Relaxed structures from a DFT study of interstitial H near the interface of amorphous Al2O3 on β-Ga2O3(-201)

They can include metastable forms and reference structures, such as a clean host or a free molecule. Learned potentials proposed many of the starting structures, and made any amorphous part.

A periodic cell (Al48Ga60HO162, charge -1), relaxed in r2SCAN:
271
Lattice="10.5862 0 0 0.3246 10.5813 0 0 0 25.3893" pbc="T T T"
Al 0.441 9.918 0.025
Ga 5.945 8.671 0.134
Ga 3.664 6.639 0.235
Ga 9.859 2.234 0.335
Ga 7.803 0.14 0.414
Ga 1.685 4.201 0.482
O 3.379 4.834 0.783
O 5.436 6.93 0.759
O 0.972 2.621 1.048
O 0.394 5.485 1.048
O 7.613 9.049 0.98
O 9.572 0.455 1.139
O 6.189 4.014 1.149
O 8.382 6.116 1.135
O 4.754 9.95 1.075
O 6.647 1.438 1.228
O 3.872 1.896 1.228
O 8.772 3.381 1.34
O 2.587 7.697 1.25
O 10.481 8.488 1.274
O 1.831 10.418 1.287
Ga 6.448 5.875 2.015
Ga 4.337 3.755 2.086
Ga 2.069 1.585 2.233
Ga 1.034 7.184 2.247
Ga 8.685 8.015 2.18
Ga 3.199 9.264 2.169
Ga 5.051 0.787 2.431
Ga 7.263 2.893 2.486
Ga 9.371 4.944 2.475
Ga 10.835 10.106 2.624
O 2.741 3.214 3.117
O 4.931 5.304 3.107
O 7.113 7.355 3.123
O 9.895 6.714 3.238
O 3.307 0.371 3.288
O 5.501 2.513 3.323
O 7.666 4.626 3.344
O 2.077 6.022 3.403
O 4.287 8.175 3.391
O 1.488 8.826 3.39
O 9.248 9.444 3.423
O 0.618 1.069 3.467
O 10.523 3.91 3.531
O 6.461 10.238 3.474
O 8.333 1.751 3.566
Ga 3.786 6.486 3.971
Ga 5.985 8.521 4.021
Ga 1.656 4.355 4.073
Ga 7.79 0.093 4.16
Ga 10.008 2.257 4.16
Ga 9.765 6.882 5.129
Ga 3.205 0.518 5.161
Ga 5.389 2.646 5.197
Ga 7.572 4.767 5.208
Ga 1.393 8.952 5.245
O 4.913 0.949 5.708
O 7.093 3.074 5.743
O 9.283 5.2 5.717
O 0.866 7.273 5.734
O 3.082 9.425 5.746
O 4.233 3.846 5.93
O 1.498 4.488 5.936
O 6.421 5.968 5.935
O 3.675 6.609 5.872
O 8.621 8.062 5.942
O 5.873 8.713 5.901
O 7.7 0.262 5.997
O 2.071 1.72 5.955
O 9.881 2.39 6.001
O 10.805 10.17 5.971
Ga 4.869 5.383 6.94
Ga 0.52 1.134 6.984
Ga 8.121 2.029 7.021
Ga 2.694 3.254 6.97
Ga 10.305 4.146 6.994
Ga 1.915 6.236 6.964
Ga 7.07 7.49 6.956
Ga 4.114 8.353 6.951
Ga 9.252 9.588 6.985
Ga 6.271 10.483 6.982
O 9.339 0.776 8.01
O 6.566 1.442 8.02
O 0.939 2.899 7.999
O 8.752 3.57 8.028
O 3.127 5.021 7.99
O 0.37 5.659 8.019
O 5.304 7.125 7.981
O 2.549 7.778 7.974
O 7.484 9.231 7.996
O 4.734 9.89 7.995
O 1.554 0.074 8.233
O 3.737 2.2 8.218
O 5.908 4.33 8.22
O 8.1 6.435 8.229
O 10.286 8.535 8.239
Ga 3.258 0.511 8.767
Ga 5.423 2.652 8.791
Ga 7.596 4.766 8.808
Ga 9.799 6.853 8.8
Ga 1.405 8.964 8.783
Ga 5.21 7.258 9.841
Ga 9.236 0.914 9.858
Ga 0.823 3.049 9.851
Ga 3.014 5.16 9.852
Ga 7.389 9.365 9.852
O 0.336 1.371 10.45
O 2.517 3.483 10.437
O 4.7 5.599 10.467
O 6.891 7.698 10.464
O 9.07 9.822 10.459
O 3.154 0.65 10.643
O 4.047 8.443 10.639
O 6.233 10.572 10.636
O 8.084 2.112 10.661
O 5.328 2.783 10.67
O 10.255 4.242 10.657
O 7.503 4.901 10.692
O 1.865 6.345 10.682
O 9.698 6.998 10.683
O 1.294 9.103 10.659
Ga 1.398 0.286 11.64
Ga 6.521 1.534 11.639
Ga 4.681 9.989 11.615
Ga 3.568 2.421 11.663
Ga 8.703 3.664 11.657
Ga 5.737 4.536 11.712
Ga 0.299 5.77 11.681
Ga 7.932 6.636 11.719
Ga 2.497 7.878 11.662
Ga 10.127 8.741 11.675
O 4.776 1.182 12.722
O 2.034 1.811 12.681
O 4.175 3.955 12.702
O 6.373 6.065 12.746
O 8.577 8.174 12.707
O 2.935 9.627 12.698
O 10.761 10.282 12.676
O 6.969 3.303 12.756
O 9.158 5.421 12.799
O 0.732 7.545 12.801
O 7.545 0.473 12.886
O 9.739 2.609 12.879
O 1.329 4.705 12.889
O 5.699 8.941 12.881
O 3.492 6.866 12.977
Ga 9.262 0.912 13.328
Ga 0.862 3.017 13.385
Ga 7.402 9.359 13.402
Ga 3.011 5.162 13.455
Ga 5.199 7.277 13.457
Al 4.724 1.245 14.497
Al 6.93 3.393 14.534
Al 2.872 9.753 14.454
Al 9.185 5.503 14.603
Al 0.624 7.651 14.593
O 6.343 1.77 15.035
O 4.525 10.204 15.025
O 8.58 3.885 15.12
O 0.231 5.991 15.143
O 1.372 0.268 15.176
O 9.152 0.992 15.198
O 0.787 2.948 15.236
O 5.711 4.537 15.223
O 2.227 8.256 15.174
O 3.586 2.343 15.344
O 2.929 5.085 15.282
O 8.067 6.689 15.345
O 5.379 7.385 15.322
O 7.307 9.51 15.269
O 10.061 8.763 15.421
Al 6.476 6.079 15.915
Al 7.428 0.676 16.048
Al 1.936 1.766 15.988
Al 4.109 3.927 16.086
Al 9.692 2.745 16.224
Al 5.639 9.043 16.168
Al 10.601 10.366 16.154
Al 1.392 5.16 16.435
Al 8.524 8.299 16.427
Al 2.405 8.309 16.964
O 0.176 1.387 17.144
O 7.996 2.225 17.103
O 5.821 0.122 17.23
O 10.499 4.188 17.204
O 8.776 10.17 17.234
O 6.786 8.065 17.349
O 4.019 9.065 17.275
O 2.65 4.144 17.42
O 6.95 5.25 17.4
O 1.557 6.789 17.366
O 2.72 1.077 17.53
O 1.131 9.482 17.46
O 5.107 3.527 17.674
O 9.348 7.188 17.716
Al 4.177 0.147 17.923
Al 6.987 3.408 18.094
Al 1.222 0.46 18.244
Al 8.23 5.947 18.362
Al 7.534 0.481 18.673
Al 3.802 4.104 18.716
Al 0.352 7.42 18.695
Al 10.225 4.117 18.927
O 8.473 4.255 18.995
Al 6.597 8.228 19.114
H 9.646 0.047 19.205
O 6.597 1.938 19.207
O 10.709 5.758 19.573
O 2.064 7.917 19.644
O 4.36 0.437 19.681
O 9.101 0.685 19.699
O 4.132 5.554 19.661
O 7.485 6.793 19.728
O 4.896 8.319 19.71
O 7.509 9.605 19.711
O 1.083 0.201 19.915
O 0.454 2.887 19.886
O 10.253 8.633 19.893
O 3.465 2.935 20.004
Al 3.57 7.166 20.12
Al 5.184 2.085 20.306
Al 1.934 3.095 20.847
Al 4.396 9.698 20.798
Al 10.555 1.317 20.944
Al 1.191 9.103 20.863
Al 8.957 9.505 20.938
O 5.787 3.726 20.98
Al 4.988 5.293 21.349
Al 0.303 5.821 21.327
Al 7.95 6.459 21.408
O 1.649 4.672 21.689
O 9.216 5.221 21.825
O 4.05 6.861 21.798
O 2.88 9.448 21.752
O 10.532 10.262 21.851
O 5.361 1.478 21.985
O 1.548 1.825 21.959
O 0.85 7.355 21.99
O 8.608 7.996 21.959
O 6.365 6.234 22.068
O 5.537 9.306 22.066
O 9.44 2.193 22.168
O 8.104 10.568 22.248
Al 6.13 0.07 22.744
Al 5.584 3.135 22.789
O 4.258 4.4 22.767
Al 5.45 7.64 22.838
Al 8.862 3.716 22.887
Al 9.211 0.639 23.213
Al 2.627 4.757 23.206
O 7.175 3.701 23.487
Al 3.081 9.413 23.56
Al 1.725 1.712 23.701
Al 0.955 7.367 23.739
Al 8.597 8.228 23.737
O 6.881 7.937 23.987
O 3.047 0.53 24.089
O 2.045 3.394 24.153
O 2.174 6.149 24.19
O 9.849 6.994 24.232
O 4.245 8.173 24.164
O 1.493 8.96 24.226
O 0.207 1.009 24.31
O 9.394 9.7 24.348
O 5.265 2.407 24.413
O 9.756 4.114 24.362
O 6.192 10.487 24.484
O 8.242 1.639 24.619
Al 4.486 0.953 25.159
Al 6.814 2.87 25.172
Al 9.577 5.6 25.295

A periodic cell (Al48Ga60HO162, charge +1), relaxed in r2SCAN:
271
Lattice="10.5862 0 0 0.3246 10.5813 0 0 0 25.3893" pbc="T T T"
Al 0.427 9.93 0.019
Ga 5.93 8.671 0.137
Ga 3.647 6.646 0.233
Ga 9.847 2.246 0.332
Ga 7.789 0.139 0.413
Ga 1.672 4.208 0.475
O 3.358 4.843 0.822
O 5.415 6.932 0.789
O 7.597 9.052 1.002
O 0.956 2.636 1.073
O 0.379 5.487 1.083
O 4.741 9.947 1.1
O 9.561 0.456 1.151
O 3.86 1.901 1.244
O 6.177 4.015 1.171
O 8.367 6.117 1.164
O 6.632 1.433 1.256
O 2.578 7.691 1.281
O 10.463 8.483 1.3
O 1.821 10.42 1.306
O 8.775 3.379 1.384
Ga 6.432 5.875 2.026
Ga 4.322 3.754 2.097
Ga 2.053 1.586 2.236
Ga 8.671 8.015 2.187
Ga 3.187 9.267 2.173
Ga 1.017 7.181 2.255
Ga 5.043 0.786 2.428
Ga 7.25 2.891 2.491
Ga 9.359 4.938 2.49
Ga 10.82 10.103 2.621
O 4.918 5.301 3.135
O 7.099 7.355 3.147
O 2.734 3.205 3.152
O 3.295 0.374 3.301
O 5.486 2.514 3.339
O 9.878 6.71 3.261
O 7.651 4.626 3.364
O 2.057 6.022 3.428
O 4.27 8.178 3.415
O 1.469 8.826 3.405
O 9.236 9.442 3.443
O 0.604 1.064 3.482
O 6.443 10.243 3.497
O 8.313 1.754 3.591
O 10.505 3.912 3.562
Ga 3.767 6.488 3.967
Ga 5.969 8.526 4.019
Ga 1.64 4.351 4.076
Ga 7.776 0.093 4.16
Ga 9.993 2.252 4.158
Ga 9.749 6.877 5.139
Ga 3.187 0.515 5.163
Ga 5.372 2.642 5.203
Ga 7.554 4.762 5.218
Ga 1.374 8.951 5.25
O 4.891 0.949 5.715
O 9.262 5.199 5.727
O 0.847 7.273 5.741
O 7.071 3.073 5.752
O 3.062 9.424 5.751
O 4.218 3.839 5.94
O 1.486 4.483 5.938
O 6.404 5.961 5.945
O 3.66 6.602 5.871
O 8.604 8.054 5.948
O 5.857 8.706 5.9
O 7.682 0.255 5.998
O 2.056 1.714 5.963
O 9.866 2.385 6.002
O 10.787 10.165 5.981
Ga 4.849 5.38 6.945
Ga 4.096 8.348 6.947
Ga 0.501 1.131 6.989
Ga 8.104 2.023 7.019
Ga 2.676 3.249 6.976
Ga 10.287 4.14 6.992
Ga 1.897 6.231 6.961
Ga 7.051 7.486 6.96
Ga 9.232 9.585 6.989
Ga 6.253 10.479 6.978
O 9.318 0.773 8.008
O 6.545 1.44 8.009
O 0.918 2.897 7.997
O 8.73 3.569 8.018
O 3.106 5.02 7.988
O 0.349 5.656 8.009
O 5.279 7.123 7.978
O 2.527 7.775 7.964
O 7.461 9.226 7.992
O 4.714 9.887 7.984
O 1.541 0.063 8.222
O 3.722 2.19 8.209
O 5.892 4.32 8.211
O 8.085 6.424 8.218
O 10.271 8.523 8.225
Ga 3.239 0.505 8.762
Ga 5.404 2.646 8.787
Ga 7.576 4.761 8.804
Ga 9.779 6.846 8.794
Ga 1.384 8.958 8.777
Ga 5.182 7.255 9.843
Ga 9.211 0.908 9.862
Ga 0.799 3.043 9.855
Ga 2.991 5.153 9.856
Ga 7.363 9.361 9.853
O 0.318 1.359 10.422
O 2.499 3.471 10.411
O 4.681 5.589 10.438
O 6.871 7.687 10.432
O 9.051 9.809 10.428
O 3.131 0.641 10.627
O 8.056 2.112 10.635
O 10.228 4.239 10.634
O 4.017 8.443 10.618
O 1.269 9.094 10.64
O 6.203 10.57 10.611
O 5.306 2.774 10.652
O 7.481 4.894 10.674
O 1.839 6.34 10.665
O 9.677 6.99 10.663
Ga 1.37 0.281 11.632
Ga 6.498 1.528 11.633
Ga 4.655 9.985 11.615
Ga 3.544 2.414 11.656
Ga 8.68 3.658 11.653
Ga 5.712 4.532 11.703
Ga 0.273 5.764 11.68
Ga 7.904 6.631 11.708
Ga 2.469 7.874 11.659
Ga 10.1 8.735 11.666
O 10.727 10.283 12.647
O 4.751 1.173 12.702
O 2.004 1.808 12.656
O 6.945 3.297 12.732
O 4.144 3.956 12.669
O 6.34 6.067 12.714
O 8.544 8.172 12.674
O 2.898 9.62 12.679
O 9.131 5.415 12.775
O 0.702 7.536 12.783
O 5.685 8.925 12.846
O 7.531 0.458 12.85
O 9.723 2.591 12.85
O 1.307 4.685 12.865
O 3.474 6.853 12.95
Ga 9.236 0.905 13.342
Ga 0.835 3.005 13.394
Ga 2.982 5.155 13.448
Ga 7.378 9.354 13.401
Ga 5.173 7.275 13.46
Al 2.824 9.747 14.446
Al 4.698 1.224 14.49
Al 6.906 3.384 14.522
Al 9.157 5.498 14.593
Al 0.588 7.645 14.59
O 6.319 1.76 15.002
O 4.483 10.181 14.978
O 8.558 3.876 15.088
O 0.206 5.979 15.121
O 1.329 0.26 15.183
O 9.118 0.993 15.195
O 0.757 2.912 15.239
O 5.688 4.532 15.198
O 2.193 8.242 15.154
O 3.564 2.332 15.327
O 2.902 5.067 15.263
O 8.034 6.683 15.321
O 5.358 7.381 15.314
O 7.282 9.501 15.252
O 10.017 8.76 15.401
Al 6.45 6.066 15.903
Al 1.931 1.748 15.983
Al 7.361 0.672 16.067
Al 4.087 3.917 16.08
Al 9.655 2.744 16.213
Al 5.602 9.05 16.167
Al 10.533 10.352 16.176
Al 1.369 5.153 16.435
Al 8.486 8.294 16.419
Al 2.382 8.288 16.95
O 5.739 0.12 17.146
O 7.969 2.242 17.086
O 0.096 1.355 17.198
O 10.477 4.18 17.191
O 8.74 10.191 17.228
O 3.984 9.053 17.263
O 2.636 4.138 17.407
O 6.926 5.263 17.395
O 1.535 6.772 17.354
O 6.776 8.092 17.354
O 2.672 1.052 17.522
O 1.084 9.436 17.453
O 5.09 3.537 17.653
O 9.326 7.195 17.702
Al 4.144 0.14 17.921
Al 6.962 3.419 18.088
Al 1.189 0.394 18.246
Al 8.205 5.962 18.359
Al 7.628 0.531 18.724
Al 3.791 4.111 18.706
Al 0.335 7.43 18.679
H 9.662 1.287 18.752
Al 10.215 4.142 18.923
O 8.457 4.273 18.988
Al 6.632 8.278 19.121
O 6.559 1.932 19.175
O 9.163 1.06 19.562
O 10.701 5.773 19.568
O 2.086 7.934 19.627
O 4.349 0.436 19.678
O 4.136 5.559 19.653
O 7.495 6.825 19.736
O 4.925 8.343 19.716
O 7.598 9.648 19.726
O 1.105 0.207 19.925
O 0.469 2.928 19.88
O 10.26 8.6 19.917
O 3.47 2.943 20
Al 3.591 7.18 20.102
Al 5.173 2.082 20.302
Al 1.94 3.102 20.843
Al 1.205 9.125 20.826
Al 4.386 9.708 20.807
Al 10.536 1.342 20.912
O 5.786 3.724 20.987
Al 8.988 9.418 20.972
Al 4.981 5.293 21.344
Al 0.306 5.825 21.32
Al 7.945 6.434 21.41
O 1.651 4.678 21.696
O 9.221 5.214 21.839
O 4.051 6.869 21.791
O 2.87 9.453 21.764
O 10.488 10.285 21.803
O 5.358 1.478 21.99
O 1.538 1.835 21.957
O 0.853 7.345 22.008
O 8.604 7.961 21.992
O 6.362 6.226 22.075
O 5.519 9.308 22.088
O 9.439 2.201 22.195
O 8.097 10.547 22.254
Al 6.123 0.069 22.75
Al 5.58 3.14 22.785
O 4.256 4.408 22.776
Al 5.442 7.633 22.836
Al 8.861 3.721 22.9
Al 9.197 0.645 23.199
Al 2.622 4.759 23.205
O 7.17 3.706 23.505
Al 3.071 9.409 23.563
Al 1.712 1.715 23.69
Al 0.949 7.363 23.746
Al 8.585 8.219 23.761
O 6.867 7.931 24.008
O 3.031 0.529 24.103
O 2.035 3.398 24.165
O 2.171 6.14 24.224
O 4.232 8.158 24.186
O 1.486 8.956 24.245
O 0.197 1.01 24.32
O 9.845 6.995 24.265
O 5.249 2.415 24.421
O 9.742 4.104 24.404
O 9.383 9.703 24.357
O 6.183 10.491 24.503
O 8.225 1.646 24.645
Al 4.468 0.964 25.156
Al 6.797 2.876 25.168
Al 9.565 5.604 25.317

A periodic cell (Al48Ga60HO162, charge +1), relaxed in r2SCAN:
271
Lattice="10.5862 0 0 0.3246 10.5813 0 0 0 25.3893" pbc="T T T"
Al 0.423 9.924 0.022
Ga 5.931 8.669 0.136
Ga 3.644 6.648 0.227
Ga 9.845 2.242 0.335
Ga 7.789 0.135 0.415
Ga 1.665 4.211 0.467
O 3.353 4.844 0.813
O 5.414 6.932 0.785
O 7.588 9.055 1.011
O 0.955 2.639 1.072
O 0.37 5.489 1.073
O 4.737 9.946 1.1
O 9.559 0.455 1.154
O 3.855 1.901 1.242
O 6.174 4.013 1.166
O 8.362 6.117 1.16
O 6.629 1.432 1.254
O 2.575 7.69 1.278
O 10.461 8.482 1.297
O 1.818 10.419 1.304
O 8.773 3.379 1.381
Ga 6.431 5.875 2.022
Ga 4.319 3.755 2.09
Ga 2.053 1.588 2.234
Ga 8.668 8.014 2.185
Ga 3.185 9.267 2.171
Ga 1.015 7.181 2.251
Ga 5.042 0.786 2.427
Ga 7.248 2.891 2.488
Ga 9.359 4.938 2.482
Ga 10.819 10.104 2.623
O 2.734 3.207 3.148
O 4.916 5.301 3.128
O 7.098 7.353 3.146
O 3.294 0.374 3.299
O 5.485 2.514 3.336
O 9.877 6.709 3.256
O 7.651 4.626 3.359
O 2.056 6.022 3.422
O 4.27 8.178 3.411
O 1.469 8.826 3.403
O 9.236 9.441 3.442
O 0.604 1.066 3.481
O 6.442 10.243 3.496
O 8.313 1.754 3.587
O 10.505 3.914 3.557
Ga 3.766 6.488 3.962
Ga 5.968 8.526 4.016
Ga 1.639 4.352 4.072
Ga 7.776 0.093 4.157
Ga 9.992 2.254 4.154
Ga 9.752 6.878 5.134
Ga 3.19 0.516 5.161
Ga 5.375 2.643 5.199
Ga 7.557 4.763 5.213
Ga 1.378 8.951 5.248
O 4.895 0.95 5.713
O 7.075 3.074 5.748
O 9.265 5.2 5.723
O 0.85 7.273 5.737
O 3.066 9.425 5.748
O 4.221 3.841 5.936
O 1.489 4.484 5.934
O 6.408 5.962 5.941
O 3.663 6.603 5.866
O 8.608 8.055 5.945
O 5.861 8.706 5.897
O 7.686 0.256 5.995
O 2.06 1.716 5.959
O 9.869 2.387 5.998
O 10.791 10.166 5.977
Ga 4.854 5.381 6.94
Ga 4.101 8.35 6.943
Ga 0.505 1.132 6.984
Ga 8.108 2.025 7.016
Ga 2.68 3.251 6.972
Ga 10.291 4.142 6.988
Ga 1.902 6.232 6.957
Ga 7.055 7.487 6.957
Ga 9.236 9.586 6.985
Ga 6.258 10.48 6.975
O 9.323 0.775 8.004
O 6.55 1.442 8.006
O 0.923 2.899 7.993
O 8.735 3.57 8.014
O 3.112 5.022 7.983
O 0.353 5.658 8.005
O 5.285 7.124 7.974
O 2.532 7.777 7.958
O 7.467 9.228 7.989
O 4.72 9.889 7.98
O 1.546 0.065 8.217
O 3.728 2.192 8.204
O 5.897 4.322 8.207
O 8.09 6.426 8.215
O 10.277 8.525 8.222
Ga 3.245 0.507 8.757
Ga 5.409 2.648 8.784
Ga 7.582 4.762 8.8
Ga 9.785 6.849 8.79
Ga 1.391 8.96 8.773
Ga 5.193 7.256 9.839
Ga 9.22 0.911 9.858
Ga 0.808 3.046 9.85
Ga 3 5.157 9.851
Ga 7.373 9.363 9.85
O 0.327 1.361 10.416
O 2.508 3.475 10.404
O 4.691 5.591 10.435
O 6.88 7.689 10.43
O 9.06 9.812 10.425
O 3.141 0.643 10.621
O 8.064 2.114 10.633
O 5.315 2.777 10.649
O 10.237 4.242 10.629
O 4.028 8.444 10.613
O 1.281 9.098 10.637
O 6.214 10.574 10.609
O 7.49 4.896 10.67
O 1.847 6.346 10.654
O 9.686 6.994 10.66
Ga 1.382 0.284 11.628
Ga 6.506 1.532 11.632
Ga 8.688 3.662 11.649
Ga 4.665 9.987 11.609
Ga 3.553 2.419 11.651
Ga 5.721 4.534 11.701
Ga 0.283 5.769 11.673
Ga 7.915 6.634 11.706
Ga 2.481 7.877 11.653
Ga 10.111 8.739 11.663
O 2.012 1.815 12.643
O 10.739 10.286 12.64
O 4.76 1.178 12.7
O 6.954 3.3 12.733
O 4.154 3.959 12.667
O 6.351 6.069 12.708
O 8.554 8.177 12.672
O 2.918 9.623 12.676
O 7.539 0.461 12.85
O 9.732 2.595 12.842
O 9.143 5.419 12.772
O 0.716 7.542 12.778
O 5.693 8.929 12.845
O 1.321 4.694 12.854
O 3.484 6.855 12.944
Ga 9.246 0.909 13.327
Ga 0.846 3.014 13.38
Ga 2.994 5.159 13.449
Ga 7.386 9.357 13.4
Ga 5.184 7.275 13.451
Al 2.856 9.749 14.442
Al 4.708 1.239 14.487
Al 6.916 3.389 14.525
Al 9.17 5.5 14.591
Al 0.609 7.647 14.586
O 6.331 1.762 15.005
O 4.513 10.193 14.992
O 1.355 0.268 15.149
O 8.571 3.878 15.087
O 0.22 5.984 15.117
O 9.134 0.983 15.182
O 0.77 2.943 15.218
O 5.697 4.537 15.201
O 2.214 8.25 15.155
O 3.568 2.34 15.323
O 2.914 5.079 15.265
O 8.05 6.689 15.318
O 5.366 7.383 15.302
O 7.291 9.507 15.254
O 10.043 8.761 15.401
Al 6.465 6.078 15.908
Al 7.406 0.677 16.047
Al 1.918 1.76 15.98
Al 4.095 3.921 16.079
Al 10.584 10.362 16.148
Al 9.675 2.746 16.218
Al 5.62 9.043 16.161
Al 1.378 5.16 16.431
Al 8.509 8.295 16.422
Al 2.389 8.307 16.953
O 0.164 1.385 17.127
O 7.98 2.232 17.077
O 5.798 0.12 17.208
O 10.485 4.185 17.192
O 8.756 10.169 17.226
O 6.767 8.058 17.337
O 4.004 9.063 17.26
O 2.641 4.146 17.407
O 6.944 5.245 17.384
O 1.538 6.789 17.353
O 1.115 9.483 17.446
O 2.704 1.073 17.52
O 5.095 3.527 17.661
O 9.331 7.184 17.706
Al 4.162 0.144 17.921
Al 6.974 3.404 18.083
Al 1.205 0.459 18.238
Al 8.218 5.939 18.357
Al 7.518 0.468 18.678
Al 3.791 4.101 18.709
Al 0.335 7.414 18.691
Al 10.21 4.109 18.919
O 8.458 4.246 18.987
Al 6.578 8.216 19.107
H 9.633 0.039 19.214
O 6.581 1.93 19.196
O 10.688 5.751 19.568
O 2.046 7.91 19.643
O 4.347 0.429 19.681
O 9.081 0.675 19.704
O 4.119 5.547 19.664
O 7.469 6.783 19.722
O 4.879 8.311 19.714
O 7.487 9.595 19.711
O 1.062 0.196 19.911
O 0.436 2.88 19.884
O 10.236 8.627 19.893
O 3.453 2.93 19.997
Al 3.552 7.158 20.123
Al 5.172 2.077 20.306
Al 1.921 3.088 20.838
Al 4.378 9.692 20.799
Al 10.538 1.315 20.943
Al 1.176 9.101 20.855
Al 8.939 9.496 20.935
O 5.774 3.717 20.988
Al 4.973 5.287 21.348
Al 0.286 5.813 21.321
Al 7.934 6.449 21.402
O 1.632 4.665 21.689
O 9.202 5.216 21.837
O 4.029 6.853 21.807
O 2.858 9.443 21.756
O 10.515 10.259 21.858
O 5.346 1.472 21.992
O 1.533 1.822 21.959
O 0.834 7.341 21.998
O 8.59 7.988 21.958
O 6.351 6.229 22.072
O 5.501 9.301 22.089
O 9.424 2.189 22.184
O 8.084 10.552 22.266
Al 6.107 0.062 22.752
Al 5.568 3.132 22.787
O 4.245 4.399 22.778
Al 5.432 7.628 22.839
Al 8.847 3.716 22.894
Al 9.195 0.634 23.21
Al 2.611 4.755 23.198
O 7.158 3.698 23.501
Al 3.064 9.403 23.558
Al 1.708 1.709 23.695
Al 0.936 7.361 23.74
Al 8.578 8.23 23.728
O 6.864 7.934 24
O 3.025 0.522 24.101
O 2.026 3.394 24.159
O 2.153 6.135 24.216
O 9.829 6.998 24.248
O 4.221 8.151 24.187
O 1.479 8.951 24.243
O 0.191 1.012 24.327
O 5.241 2.407 24.422
O 9.732 4.106 24.393
O 9.371 9.701 24.367
O 6.173 10.484 24.503
O 8.222 1.644 24.646
Al 4.46 0.956 25.158
Al 6.79 2.869 25.166
Al 9.554 5.607 25.305
